ordered Ta₀.₅Nb₀.₅MoCo₆ (space group P6̄m2) / PET-OMat-S (machine-learned potential) / min. optical phonon freq. at Γ (imag. as negative): 101.4 1/cm